Crystal & Symmetry & Case & Functional & Remark & Result \\
\hline
Cs3 O8 Rb1 & C2 & - & LDA & - & N(E) within ~0.4 eV of E$_{F}$ 1.281 states/eV per atom \\
Au6 Ba2 Mg1 Tl5 & Pm & - & AM05 & - & N(E) within ~0.4 eV of E$_{F}$ 0.411 states/eV per atom \\
Co1 Ni8 Pt2 & C2/m & - & HSE06 & - & N(E) within ~0.4 eV of E$_{F}$ 0.344 states/eV per atom; spin polarisation in the vicinity of the Fermi level -35.62 %; maximum atom-resolved spin moment 2.181 μB \\
C7 Cr3 Mo3 N5 W6 & P1 & -0.5% (001) biaxial strain & r²SCAN+SOC & - & N(E) within ~0.4 eV of E$_{F}$ 0.321 states/eV per atom \\
Hf2Zr2C2SeS & P3m1 & P3m1 order with 37% unlike pairs & HSE06 & - & N(E) within ~0.4 eV of E$_{F}$ 0.167 states/eV per atom \\
GdLa3O & P4/mmm & - & LDA (VWN) & - & N(E) within ~0.4 eV of E$_{F}$ 1.403 states/eV per atom; maximum atom-resolved spin moment 7.114 μB \\
Gd4SnPTe2 & Imma & C2/m order with 46% unlike pairs & HSE06 & - & N(E) within ~0.4 eV of E$_{F}$ 0.245 states/eV per atom; spin polarisation in the vicinity of the Fermi level 27.49 %; maximum atom-resolved spin moment 7.100 μB \\
Ti5CrMn6 & Immm & at 5 GPa & mBEEF & - & N(E) within ~0.4 eV of E$_{F}$ 0.932 states/eV per atom \\
TiMn2Pt & P4/mmm & spins parallel & MS-PBEl & - & N(E) within ~0.4 eV of E$_{F}$ 0.628 states/eV per atom; spin polarisation in the vicinity of the Fermi level -69.04 %; maximum atom-resolved spin moment 3.414 μB \\
C1 Cr4 P3 & C2 & 4 GPa & optB88-vdW & - & N(E) within ~0.4 eV of E$_{F}$ 0.656 states/eV per atom \\
C7 Cr3 Ta4 & R3 & UUD spin structure & r²SCAN & - & N(E) within ~0.4 eV of E$_{F}$ 0.272 states/eV per atom; spin polarisation in the vicinity of the Fermi level -19.68 %; maximum atom-resolved spin moment 2.497 μB \\
Ag3 Mg1 Ni3 Sc5 & Imm2 & - & r²SCAN & - & N(E) within ~0.4 eV of E$_{F}$ 0.646 states/eV per atom \\
Cu3 Mo1 S4 & P$\bar{4}$3m & - & PBEsol & - & N(E) within ~0.4 eV of E$_{F}$ 0.773 states/eV per atom; spin polarisation in the vicinity of the Fermi level 11.54 %; maximum atom-resolved spin moment 0.230 μB \\
Ni1 Pt1 Si4 Zr2 & Cmc2$_{1}$ & ordered, space group Cmc21, 100% unlike pairs & r²SCAN & - & N(E) within ~0.4 eV of E$_{F}$ 0.477 states/eV per atom; relative energy vs. Pm ordering -9.139 meV atom⁻¹ \\
Pd1 Sb2 Y1 & P4/nmm & - & HSE06 & - & N(E) within ~0.4 eV of E$_{F}$ 0.437 states/eV per atom \\
AuCu3-type YTl3 & Pm-3m & on the lattice of UTl3 & HSE06 & - & N(E) within ~0.4 eV of E$_{F}$ 0.303 states/eV per atom \\
La8 Pt2 S3 Se2 Te1 & C2/m & -2.25% (100) biaxial strain & r²SCAN+SOC & - & N(E) within ~0.4 eV of E$_{F}$ 0.592 states/eV per atom \\
Al2 Co1 Nb1 W2 & Pmma & - & r²SCAN & - & N(E) within ~0.4 eV of E$_{F}$ 0.732 states/eV per atom \\
As3 Pb1 V12 & Fm$\bar{3}$ & - & vdW-DF3-opt2 & - & N(E) within ~0.4 eV of E$_{F}$ 0.901 states/eV per atom \\
CrPd12Sn3 & P4/mmm & - & PBEsol & - & N(E) within ~0.4 eV of E$_{F}$ 0.654 states/eV per atom; spin polarisation in the vicinity of the Fermi level 35.00 %; maximum atom-resolved spin moment 2.817 μB \\
Hg1 Pb1 Se4 Sn2 & P2/m & - & r²SCAN & - & N(E) within ~0.4 eV of E$_{F}$ 0.270 states/eV per atom \\
O8 Ti2 V1 W1 & P2/m & - & TM & - & N(E) within ~0.4 eV of E$_{F}$ 0.379 states/eV per atom; spin polarisation in the vicinity of the Fermi level 26.57 %; maximum atom-resolved spin moment 1.633 μB \\
Mo1 Nb6 Ru1 & Pmmm & - & PBEsol & - & N(E) within ~0.4 eV of E$_{F}$ 0.734 states/eV per atom; relative energy vs. I4/mmm ordering 1.669 meV atom⁻¹ \\
InB2P3 & P63/m & - & SOGGA & - & N(E) within ~0.4 eV of E$_{F}$ 0.155 states/eV per atom \\
Al1 Sn1 V6 & P$\bar{3}$ & - & HSEsol & - & N(E) within ~0.4 eV of E$_{F}$ 0.873 states/eV per atom \\
Cu1 Dy1 Pb1 & P4$_{2}$/mmc & - & PBEsol & - & N(E) within ~0.4 eV of E$_{F}$ 2.086 states/eV per atom; spin polarisation in the vicinity of the Fermi level -69.35 %; maximum atom-resolved spin moment 4.653 μB; relative energy vs. F$\bar{4}$3m ordering 305.2 meV atom⁻¹ \\
Al6 Co5 & Immm & ε = +1.6% along [100], all other strain components zero & r²SCAN+rVV10 & - & N(E) within ~0.4 eV of E$_{F}$ 0.403 states/eV per atom \\
Mo3 Nb1 S1 Se7 & P3m1 & +1.6% equibiaxial strain in (0001), other strain components zero & HSE06 & - & N(E) within ~0.4 eV of E$_{F}$ 0.180 states/eV per atom \\
Sr2AgHgBi2 & P3m1 & +1.5% biaxial strain in the (0001) plane, other dimensions held & r²SCAN+rVV10+SOC & - & N(E) within ~0.4 eV of E$_{F}$ 0.240 states/eV per atom \\
C1 Ge3 Sn8 & P3m1 & +3% (0001) biaxial strain & rMS-RPBEl & - & N(E) within ~0.4 eV of E$_{F}$ 0.175 states/eV per atom \\
Bi1 In1 Sn1 & Pnma & +1.5% equibiaxial strain in (010), other strain components zero & OFR2 & - & N(E) within ~0.4 eV of E$_{F}$ 0.557 states/eV per atom \\
Co8 Nb3 Pt1 & P3m1 & 12 GPa & BEEF-vdW & doubtful: the average over energy may be far from the value at the Fermi level itself, and can even change the other way & N(E) within ~0.4 eV of E$_{F}$ 1.239 states/eV per atom; spin polarisation in the vicinity of the Fermi level -7.09 % \\